Computed values

* FeNi2S4 (C2/m): r²SCAN (remark: doubtful: it relaxed to a cell whose proportions differ from the given one's by over 8%) E$_{form}$ -0.47 eV atom⁻¹
* BaBi$_2$Sn (Cmcm): PET-MAD-S 1.6 (machine-learned potential) E$_{form}$ -0.46 eV atom⁻¹
* AsClS (P-1): rVV10 E$_{form}$ -0.54 eV atom⁻¹
* BiGe$_2$SbTe$_5$ (P1): PET-MAD-S 1.6 (machine-learned potential) E$_{form}$ -0.09 eV atom⁻¹
* CuF$_2$LiPb$_2$S$_2$ (P-4m2): r²SCAN E$_{form}$ -1.46 eV atom⁻¹
* Cu$_4$In$_7$Ni$_2$Sn (Pm): GGA-PBEsol E$_{form}$ -0.01 eV atom⁻¹
* FH$_4$InNa$_2$O$_4$ (P4/nmm): GGA-PBEsol E$_{form}$ -1.51 eV atom⁻¹
* BeMg$_3$S$_2$Se$_2$ (R3m): r2SCAN+rVV10 (remark: doubtful: it includes the strain energy of another functional's geometry) E$_{form}$ -1.34 eV atom⁻¹